First-principles data

[r2SCAN shifted to the HSE06 gap] SnZrO4 (C2/c): energy at which direct absorption first reaches 1 per micrometre = 5.23 eV, calculated energy difference ΔE (absorption onset minus band gap) = 0.15 eV, energy at which direct absorption first reaches 10 per micrometre = 5.67 eV, direct optical absorption coefficient α at λ = 589 nm = 0.00 per μm, photovoltaic efficiency limit of a 0.5 μm film from direct optical transitions = 0.0 %
[r2SCAN+rVV10 shifted to the HSE06 gap] C13H11NSSe (P-1): energy at which direct absorption first reaches 1 per micrometre = 3.05 eV, calculated energy difference ΔE (absorption onset minus band gap) = 0.03 eV, energy at which direct absorption first reaches 10 per micrometre = 3.12 eV, direct optical absorption coefficient α at λ = 589 nm = 0.00 per μm, photovoltaic efficiency limit of a 0.5 μm film from direct optical transitions = 3.9 %
[r2SCAN shifted to the HSE06 gap] Cu2(SeO3)2·H2O (P21/c): energy at which direct absorption first reaches 1 per micrometre = 3.73 eV, calculated energy difference ΔE (absorption onset minus band gap) = 0.07 eV, energy at which direct absorption first reaches 10 per micrometre = 3.90 eV, direct optical absorption coefficient α at λ = 589 nm = 0.00 per μm, photovoltaic efficiency limit of a 0.5 μm film from direct optical transitions = 0.5 %
[r2SCAN shifted to the HSE06 gap] Ba4Zr3TiO12 (P4/mmm): energy at which direct absorption first reaches 1 per micrometre = 3.53 eV, calculated energy difference ΔE (absorption onset minus band gap) = 0.20 eV, energy at which direct absorption first reaches 10 per micrometre = 4.67 eV, direct optical absorption coefficient α at λ = 589 nm = 0.00 per μm, photovoltaic efficiency limit of a 0.5 μm film from direct optical transitions = 0.9 %